Computed values

## HfIr2 (space group Cmmm)
OFR2 results
calculated band gap E_g: 0.0 eV

## CuMo (space group Pmma), in the MoPt lattice
LDA (VWN) results
calculated band gap E_g: 0.0 eV